Crystal  Symmetry  Method  Result  measured
cubic Cl6Cs2HgMn  Fm-3m, No. 225  r2SCAN+rVV10  mass density 4.42 g cm⁻³; formation energy with respect to competing phases 3 meV per atom; cohesive energy per atom 3.13 eV/atom  -
SrZnSiO4  P1  GGA-PBE  mass density 4.13 g cm⁻³; formation energy with respect to competing phases 33 meV per atom; cohesive energy per atom 5.36 eV/atom  -
orthorhombic CoCrFeO4  Imma, No. 74  r2SCAN+U  mass density 5.17 g cm⁻³; formation energy with respect to competing phases 10 meV per atom  -
rhombohedral I2KTl  R-3m, No. 166  r²SCAN  mass density 4.65 g cm⁻³; formation energy with respect to competing phases 3 meV per atom; cohesive energy per atom 2.59 eV/atom  -
orthorhombic F5KTi  Imma, No. 74  r²SCAN  mass density 2.79 g cm⁻³; cohesive energy per atom 4.99 eV/atom  -
hexagonal MgSn6V6  P6/mmm, No. 191  r²SCAN  mass density 7.25 g cm⁻³; cohesive energy per atom 3.87 eV/atom; total DOS at the Fermi energy 0.39 per eV per atom  -
cubic Cs2F6NiPd  Fm-3m, No. 225  GGA-PBE  mass density 5.58 g cm⁻³; formation energy with respect to competing phases 81 meV per atom; cohesive energy per atom 3.66 eV/atom  -
rhombohedral Ca2O6SrW  R3, No. 146  r²SCAN  mass density 5.48 g cm⁻³; formation energy with respect to competing phases 31 meV per atom; cohesive energy per atom 6.13 eV/atom  -
tetragonal CsLiMnTe2  I-4m2, No. 119  r²SCAN  mass density 4.56 g cm⁻³; cohesive energy per atom 3.11 eV/atom  -
wurtzite manganese(II) oxide  -  r2SCAN+rVV10  mass density 4.64 g cm⁻³; formation energy with respect to competing phases 8 meV per atom; cohesive energy per atom 5.08 eV/atom  MnO (Fm-3m): density = 5.45 g/cm³ (298 K), cohesive energy = 918.8 kJ/mol (atomization enthalpy from thermochemical formation enthalpies)
hexagonal B8LuTaW2  P6/mmm, No. 191  r²SCAN  mass density 12.09 g cm⁻³; cohesive energy per atom 6.94 eV/atom; total DOS at the Fermi energy 0.32 per eV per atom  -
hexagonal InNiY  P-62m, No. 189  r²SCAN  mass density 7.26 g cm⁻³; cohesive energy per atom 4.27 eV/atom; total DOS at the Fermi energy 0.885 per eV per atom  -
tetragonal BaCl4Cs2  I-42d, No. 122  r2SCAN+rVV10  mass density 3.86 g cm⁻³; formation energy with respect to competing phases 31 meV per atom; cohesive energy per atom 3.90 eV/atom  BaCl4Cs2 (I-43d): density = 3.75 g/cm³ (Eu-doped)
rhombohedral Ba2O8SrV2  R3m, No. 160  r²SCAN  mass density 4.96 g cm⁻³; formation energy with respect to competing phases 9 meV per atom; cohesive energy per atom 6.05 eV/atom  -
monoclinic BClMg2N2  C2/m, No. 12  r²SCAN  mass density 2.08 g cm⁻³; formation energy with respect to competing phases 71 meV per atom; cohesive energy per atom 4.73 eV/atom  BClMg2N2 (orthorhombic): density = 2.385 g/cm³ (powder, X-ray density)
monoclinic GdPaPt2  P21/m, No. 11  r²SCAN  mass density 14.34 g cm⁻³; formation energy with respect to competing phases -16 meV per atom; cohesive energy per atom 6.59 eV/atom; total DOS at the Fermi energy 0.90 per eV per atom  -